Calculated properties

Formula & Case & Method & Remark & Result \\
\hline
ZrO$_{2}$:Ni (Pca2₁, 9.38% cation-site substitution, 4.69% of O sites vacant for charge balance) & σ = 0, Zr$_{29}$Ni$_{3}$O$_{61}$ SQS (one configuration), homogeneous P reversal through Pbcm, O anions traversing the metal planes & r2SCAN+rVV10 & - & saddle-point volume per cation site 32.96 Å3; calculated VBM–CBM gap (at the transition state) 2.3 eV \\
La-doped wurtzite AlN with La on 16.7% of cation sites & (0001)-oriented film at +2% epitaxial strain, biaxial, one Al$_{40}$La$_{8}$N$_{48}$ special quasirandom structure, uniform switching through the hexagonal layered (h-BN-type) phase & r2SCAN+rVV10 & - & saddle-point volume per cation site 23.10 Å3; lattice parameter ratio c/a of the transition-state structure 1.471; calculated VBM–CBM gap (at the transition state) 2.4 eV \\
antipolar orthorhombic (Pbca) ZrO2 with Sc on 6.25% of the cation sites and compensating vacancies on 1.56% of the O sites & clamped to the polar phase's (001) plane at +2% biaxial strain, in its own lowest orientation, one quasi-random Zr30Sc2O63 cell & r2SCAN+rVV10 & - & cell volume divided by the number of cation sites 34.31 Å3; (σ$_{xx}$ + σ$_{yy}$)/2 with z along the plane normal, tensile positive 6.6 GPa \\
orthorhombic Pca2_1 Hf$_{0.5}$Zr$_{0.5}$O$_{2}$ with Y and Ce on 6.25% and 3.12% of the cation sites and compensating V_O on 1.56% of the O sites & all stresses relaxed to zero, one SQS model Zr$_{15}$Hf$_{14}$Y$_{2}$CeO$_{63}$, homogeneous (not domain-wall) switching with polar and spacer layers swapped & r2SCAN+rVV10 & - & saddle-point volume per cation site 34.08 Å3; calculated VBM–CBM gap (at the transition state) 2.4 eV \\
polar o-phase Hf$_{0.5}$Zr$_{0.5}$O$_{2}$ (Pca2_1) doped with Al on 6.25% of cation sites, with 1.56% of the O sites vacant for charge compensation and a further 3.12% vacant uncompensated & zero stress, single Hf$_{15}$Zr$_{15}$Al$_{2}$O$_{61}$ SQS, lowest-energy unconstrained switching path found, 32 f.u. reversed & r2SCAN+rVV10 & the saddle is unconfirmed & saddle-point volume per cation site 32.80 Å3; calculated VBM–CBM gap (at the transition state) 1.4 eV \\
ZrO$_{2}$:Y (Pca2₁, Y on 6.25% of cation sites, 1.56% of O sites vacant for charge balance), dopants filling adjacent (010) cation planes in turn & zero stress, Zr$_{30}$Y$_{2}$O$_{63}$ supercell, homogeneous switching via Pbcm with O atoms crossing the cation planes & r2SCAN+rVV10 & - & saddle-point volume per cation site 33.41 Å3; calculated VBM–CBM gap (at the transition state) 3.5 eV \\
Hf$_{0.5}$Zr$_{0.5}$O$_{2}$:(Al,Ta) in the polar Pca2₁ phase, on 3.12% and 3.12% of cation sites respectively & unstressed, disorder represented by a single Hf$_{15}$Zr$_{15}$AlTaO$_{64}$ quasirandom cell & r2SCAN+rVV10 & - & cell volume divided by the number of cation sites 33.28 Å3; ⟨δ$_{polar}$⟩ of the anions from fluorite sites 0.273 Å \\
Ti-substituted Pca2₁ Hf$_{0.5}$Zr$_{0.5}$O$_{2}$, 6.25% of cation sites & zero stress, single Hf$_{15}$Zr$_{15}$Ti$_{2}$O$_{64}$ SQS, lowest-energy unconstrained switching path found, 32 f.u. reversed & r2SCAN+rVV10 & - & saddle-point volume per cation site 33.42 Å3; calculated VBM–CBM gap (at the transition state) 3.7 eV \\
tetragonal P42/nmc phase of ZrO$_{2}$ with La on 6.25% of the cation sublattice, 1.56% of O sites vacant for charge compensation and a further 3.12% vacant without compensation & unstressed, disorder represented by a single Zr$_{30}$La$_{2}$O$_{61}$ quasirandom cell & r2SCAN+rVV10 & - & cell volume divided by the number of cation sites 34.10 Å3 \\
Ti-substituted Pca2₁ Hf$_{0.5}$Zr$_{0.5}$O$_{2}$, 6.25% of cation sites & (111) thin film, -3% epitaxial strain, one Hf$_{15}$Zr$_{15}$Ti$_{2}$O$_{64}$ SQS supercell, lowest unconstrained path found for ferroelectric switching of 32 f.u. & r2SCAN+rVV10 & - & saddle-point volume per cation site 32.04 Å3; calculated VBM–CBM gap (at the transition state) 3.5 eV \\
Si-doped, O-deficient polar orthorhombic Pca2_1 HfO$_{2}$ with Si on 6.25% of cation sites and uncompensated vacancies on 3.12% of O sites & zero stress, single Hf$_{30}$Si$_{2}$O$_{62}$ SQS, lowest-energy unconstrained switching path found, 32 f.u. reversed & r2SCAN+rVV10 & the saddle is unconfirmed & saddle-point volume per cation site 32.35 Å3; calculated VBM–CBM gap (at the transition state) 1.6 eV \\
In-doped wurtzite Ga$_{0.75}$Sc$_{0.25}$N with In on 8.33% of cation sites & σ = 0, Ga$_{32}$Sc$_{12}$In$_{4}$N$_{48}$ SQS (one configuration), homogeneous P reversal, wurtzite → h-BN-like → inverted wurtzite & r2SCAN+rVV10 & - & saddle-point volume per cation site 23.71 Å3; lattice parameter ratio c/a of the transition-state structure 1.336; calculated VBM–CBM gap (at the transition state) 1.9 eV \\
wurtzite ZnO with uncompensated vacancies on 4.17% of the O sites & stress-free, Zn48O46 cell, uniform polarization reversal through the layered hexagonal structure & r2SCAN+rVV10 & - & saddle-point volume per cation site 22.13 Å3; lattice parameter ratio c/a of the transition-state structure 1.319; calculated VBM–CBM gap (at the transition state) 1.6 eV \\
La-doped wurtzite Al$_{0.75}$Sc$_{0.25}$N with La on 16.7% of cation sites & (0001)-oriented film at -2% epitaxial strain, biaxial, one Al$_{28}$Sc$_{12}$La$_{8}$N$_{48}$ special quasirandom structure, uniform switching through the hexagonal layered (h-BN-type) phase & r2SCAN+rVV10 & - & saddle-point volume per cation site 25.06 Å3; lattice parameter ratio c/a of the transition-state structure 1.616; calculated VBM–CBM gap (at the transition state) 2.0 eV \\
ZrO$_{2}$ with the monoclinic P21/c crystal structure & 0% biaxial strain relative to the polar phase's (111) plane, lowest-energy orientation for this phase & r2SCAN+rVV10 & the monoclinic phase is strongly distorted & cell volume divided by the number of cation sites 35.61 Å3; (σ$_{xx}$ + σ$_{yy}$)/2 with z along the plane normal, tensile positive 3.1 GPa \\
tetragonal ZrO$_{2}$:Sr,Ta (P42/nmc, 3.12% Sr and 6.25% Ta relative to all cations) & unstressed, disorder represented by a single Zr$_{29}$Ta$_{2}$SrO$_{64}$ quasirandom cell & r2SCAN+rVV10 & - & cell volume divided by the number of cation sites 33.80 Å3 \\